At the DD-PBE0 on HSE06 geometries level, Mg on Ge's site in alpha-quartz GeO2 (space group P3121) (charge +2, spin 2, about C1 symmetry, nucleus: Ge with 4 O at 1.72 to 1.82 Å, 4.24 Å from the atom with the most spin) (remark: a lower, rearranged state exists; the ground state is unsure) shows a quadrupole coupling eQVzz/h of ⁷³Ge of -40.5 MHz and a net spin on the atom (in its Voronoi cell) of -0.008 electrons.